Calculated properties

According to HSE06 ΔSCF on r²SCAN+rVV10 geometries, a Mo atom (in ClMoO2; bonded to 2 O and Cl, and to Si of the surface) of reacted MoO2Cl2 (split into ClMoO2 (on Si) and Cl (on Si)) on clean (100) surface of silicon with p(2×2) ordering of buckled dimers (adsorbed at an areal density of 0.85/nm²) (remark: not checked against measurements; other products may be lower; less sure, as electrons probably drifted into a level that the hole pulls down; about the mean of a spin-split line; less sure for a transition metal in a compound) has a chemical shift of the molybdenum 3d5/2 binding energy relative to Mo with 2 O and 2 Cl neighbours in MoO2Cl2 vapour of -5.28 eV.

According to PBEsol ΔSCF on r²SCAN+rVV10 geometries, a Mo atom (bonded to 5 Cl, and to 4 Ta of the surface) of intact adsorbed MoCl5 on pristine tantalum (110) substrate (adsorbed at an areal density of 0.81/nm²) (remark: not checked against measurements; at best metastable, as a reacted form is lower; less sure for a transition metal in a compound) has a Mo 3d5/2 core-level shift vs. Mo bonded to 6 C in gaseous molybdenum hexacarbonyl (adsorbate-free surface work function added) of -2.24 eV.

According to PBEsol ΔSCF on r²SCAN+rVV10 geometries, a Mo atom (bonded to 5 Cl, and to Si and Co of the surface) of intact adsorbed MoCl5 on bare CoSi2(111), ending in a Si-Co-Si trilayer (coverage 0.91 per nm²) (remark: not checked against measurements; at best metastable, as a reacted form is lower; about the mean of a spin-split line; less sure for a transition metal in a compound) has a Mo 3d5/2 core-level shift vs. Mo bonded to 6 C in gaseous molybdenum hexacarbonyl (adsorbate-free surface work function added) of -1.43 eV.

At the r²SCAN ΔSCF on r²SCAN+rVV10 geometries level, a Mo atom (in F6Mo; bonded to 6 F, and to O of the surface) of reacted MoF6 (turned into F6MoO (with O from the slab, on Zn)) on hydroxylated wurtzite-phase ZnO(10-10) carrying 3.0 terminal and 3.0 bridging OH with 3.0 co-adsorbed H2O per nm² (adsorbed at an areal density of 0.75/nm²) (remark: not checked against measurements; other products may be lower; less sure, as electrons probably drifted into a level that the hole pulls down; less sure for a transition metal in a compound) shows a XPS chemical shift of Mo 3d5/2 vs. Mo bonded to 6 F in MoF6(g) of -5.15 eV and a final-state term of ΔBE(Mo 3d5/2) vs. gas-phase MoF6 (reference Mo bonded to 6 F) of -1.96 eV.

According to HSE06 ΔSCF on r²SCAN+rVV10 geometries, a Mo atom (bonded to O and 4 Cl) of intact adsorbed MoOCl4 on clean (100) surface of germanium with p(2×2) ordering of buckled dimers (adsorbed at an areal density of 0.78/nm²) (remark: not checked against measurements; at best metastable, as a reacted form is lower; less sure, as electrons probably drifted into a level that the hole pulls down; less sure for a transition metal in a compound) has a ΔEb(Mo 3d5/2) relative to the Mo site with bonds to O and 4 Cl in an isolated MoOCl4 molecule of -5.27 eV.

According to r²SCAN ΔSCF on r²SCAN+rVV10 geometries, a Mo atom (in ClMoO2; bonded to 2 O and Cl, and to Co of the surface) of the adsorbed product of the step MoO2Cl2 → MoO2Cl* + Cl* on bare Co(0001) (coverage 1.19 per nm²) (remark: not checked against measurements; the product may have lower forms; less sure for a transition metal in a compound) has an EB(Mo 3d5/2) + Φ(adsorbate-free surface) − EB(Mo 3d5/2, Mo bonded to 2 O and 2 Cl in MoO2Cl2 gas) of -5.32 eV, a Mo 3d5/2 core-level shift excluding final-state screening (vs. Mo coordinated to 2 O and 2 Cl in MoO2Cl2 gas, adsorbate-free substrate work function added) of -1.30 eV and a final-state (screening) part of the Mo 3d5/2 shift (relative to Mo bonded to 2 O and 2 Cl in gaseous MoO2Cl2, after adding the adsorbate-free surface's work function) of -4.02 eV.

According to PBEsol ΔSCF on r²SCAN+rVV10 geometries, a Mo atom (in Cl4Mo; bonded to 4 Cl, and to 2 Ag of the surface) of the adsorbed product of the step MoCl5 → MoCl4* + Cl* on pristine silver (111) substrate (adsorbed at an areal density of 0.87/nm²) (remark: not checked against measurements; may be in another magnetic state; the product may have lower forms; less sure for a transition metal in a compound) has a Mo 3d5/2 core-level shift vs. Mo bonded to 6 C in gaseous molybdenum hexacarbonyl (adsorbate-free surface work function added) of -2.97 eV.